DFT results

Q: What does LAK give for oxygen vacancy in TiN(001)/m-HfO2(010)/TiN(001) stack with oxygen content raised by 7.5 atoms per nm² (distance to the outermost electrode plane 2.1 Å, interface 2, neighbours: 2 Hf, 1 Ti, sheet density 9.4×10¹³ cm⁻²) (remark: one site in one model)?
A: The number of electrons transferred from the defect to the electrode (Bader) is 1.01.